First-principles data

Al₅NiLa₃ in P6̄2m, no. 189 was studied in r2SCAN, where its a equals 7.243 Å and its c lattice constant equals 4.540 Å.
Within LDA, the neutral Ca vacancy in NiMnCaP₂ in I4̄m2, no. 119 (25-atom cell) is found to have a DOS near EF (about ±0.4 eV) of 0.628 states/eV per atom.
A neutral S-on-Sb antisite (site 3 of 4) in a sheet of Sb4STe5 (20-atom cell) was studied in rev-vdW-DF2, where its computed largest gap near EF equals 0.621 eV and its computed gap between the highest occupied and lowest unoccupied levels equals 0.000 eV.
Within rVV10, a two-dimensional (2D) nanosheet of Mo₂S₂SeTe in C2/m, no. 12 (3 layers) (remark: doubtful) is found to have an ionization potential (IP) of 4.72 eV.
Within WC, the (100) face of thallium gallium selenide in I4/mcm, no. 140 (8.0 Å film) (remark: doubtful: it includes the strain energy of another functional's geometry) is found to have a surface energy γ of 0.23 J/m2.
Within r2SCAN, Y at the U position in Cu₂UGe₂ in I4/mmm, no. 139 (1 in 5) is found to have a DOS near EF (about ±0.4 eV) of 0.469 states/eV per atom, a spin polarization near the Fermi level of 57.36 %, a total spin magnetic moment of the cell of 10.77 μ_B and a largest local magnetic moment (spin contribution) of 2.500 μ_B.
Sc2ZrNiCu2AlGa2 in Amm2 was studied in PET-OMat-S (machine-learned potential), where its atomic volume equals 16.3 Å3/atom.
Within LDA, Mn substituting for As in Cu3AsS4 in I-42m (1 in 5) (remark: doubtful: it includes the strain energy of another functional's geometry) is found to have an energy of substitution of -1.09 eV.